Q: What does HSE06 on r2SCAN geometries give for an O atom (bonded to 1 In and 3 Zn; 2.80 Å from the defect) at an O vacancy holding one H (charge +1; as H on metal; the missing O was bonded to 4 Zn; nearest metals Zn at 1.8 Å, Zn at 1.8 Å, Zn at 2.4 Å, Zn at 2.9 Å and Zn at 3.1 Å) in amorphous InZnO_x (In/Zn = 1/5) (remark: such values missed their lab check; a learned potential made the glass; the sign means little, as η is near 1)?
A: The ¹⁷O quadrupolar coupling constant C_Q is 1.20 MHz.

Q: What does r2SCAN give for an O atom (bonded to 2 In, 1 Ga and 1 Zn; 3.20 Å from the defect) at an O vacancy (charge 0; the missing O was bonded to 1 In, 1 Ga and 2 Zn; nearest metals Ga at 1.8 Å, In at 2.3 Å, Zn at 2.5 Å, Zn at 2.5 Å and Zn at 3.2 Å) in amorphous InGaZnO4 (remark: such values missed their lab check; a learned potential made the glass)?
A: The ¹⁷O quadrupolar coupling constant C_Q is 3.41 MHz and the asymmetry ηQ of the quadrupole coupling tensor is 0.41.

Task: estimate the HSE06 on r2SCAN geometries result for an O atom (bonded to 4 Zn; 2.68 Å from the defect) at interstitial H (charge +1; as a hydroxyl; nearest metals Zn at 2.4 Å, Zn at 2.5 Å, Zn at 2.7 Å, Ga at 3.1 Å and Ga at 3.1 Å) in amorphous multicomponent oxide with In, Ga and Zn cations in a mole ratio of 1:2:1 (remark: such values missed their lab check; a learned potential made the glass).
Answer: ¹⁷O quadrupolar coupling constant C_Q 2.64 MHz

Q: What does HSE06 on r2SCAN geometries give for an O atom (bonded to 1 In and 2 Ga at 1.85 to 2.24 Å) in amorphous multicomponent oxide with In, Ga and Zn cations in a mole ratio of 5:1:3 (no defects, quench #3) (remark: such values missed their lab check; a learned potential made the glass)?
A: The ¹⁷O quadrupolar coupling constant C_Q is -4.96 MHz.